DFT results

According to r2SCAN meta-GGA, a neutral Se vacancy (site 3 of 3) in La8P3Se5 (R-3m) (32-atom cell) has a density of states within about 0.4 eV of the Fermi level of 0.492 states/eV per atom. At the PBEsol+SOC level, a ULi4O5(110) slab (#87) (9.5 Å thick film) shows a surface energy of 0.54 J/m².